DFT results

1. Pd7InBi2Te2 (I4/mmm), neutral indium-on-tellurium antisite defect, 24-atom cell: r2SCAN meta-GGA mean outward shift of the defect site's first shell of neighbours -0.016 Å, largest shift of a host atom 0.101 Å
2. ZrTi4Se10 (P-3m1), neutral selenium-site vacancy (site 2 of 5), 45-atom cell: r²SCAN+D3(BJ) mean outward shift of the defect site's first shell of neighbours 0.325 Å, largest shift of a host atom 0.354 Å
3. Mo2Zn9Al3 (P-3m1), neutral zinc-site vacancy (next to 2 Mo and 8 Zn), 42-atom cell: r2SCAN meta-GGA mean outward shift of the defect site's first shell of neighbours -0.064 Å, largest shift of a host atom 0.144 Å
4. MnV2ZrO6 (R3), neutral zirconium-on-manganese antisite defect, 40-atom cell: r2SCAN meta-GGA mean outward shift of the defect site's first shell of neighbours -0.073 Å, largest shift of a host atom 0.094 Å
5. CaNiSi3 (I4mm), neutral Ca vacancy, 25-atom cell: r2SCAN meta-GGA mean outward shift of the defect site's first shell of neighbours -0.042 Å, largest shift of a host atom 0.100 Å
6. Sc5SbBi4 (Immm), neutral bismuth-site vacancy (site 2 of 2), 30-atom cell: r2SCAN meta-GGA mean outward shift of the defect site's first shell of neighbours 0.051 Å, largest shift of a host atom 0.062 Å
7. La2Rh3ZnSi4 (P-4m2), neutral Zn vacancy, 40-atom cell: r2SCAN meta-GGA mean outward shift of the defect site's first shell of neighbours -0.055 Å, largest shift of a host atom 0.114 Å
8. Ba2InTe4 (P2_1/m), neutral indium-site vacancy, 28-atom cell: r2SCAN meta-GGA mean outward shift of the defect site's first shell of neighbours 0.097 Å, largest shift of a host atom 0.433 Å
9. CuTi4InSe8 (I-4m2), neutral indium-on-titanium antisite defect, 28-atom cell: r2SCAN meta-GGA mean outward shift of the defect site's first shell of neighbours 0.118 Å, largest shift of a host atom 0.219 Å
10. W2TiSi2C5 (P3m1), neutral silicon-site vacancy (site 2 of 2), 40-atom cell: r2SCAN meta-GGA mean outward shift of the defect site's first shell of neighbours 0.254 Å, largest shift of a host atom 0.347 Å
11. TaW3S7Se (Pm), neutral tungsten-site vacancy (next to 4 S and 2 Se), 24-atom cell: r²SCAN+D3(BJ) mean outward shift of the defect site's first shell of neighbours 0.034 Å, largest shift of a host atom 0.411 Å
12. MgAg2Ga5 (Pbam), neutral magnesium-site vacancy, 32-atom cell: GGA-PBEsol mean outward shift of the defect site's first shell of neighbours -0.220 Å, largest shift of a host atom 0.800 Å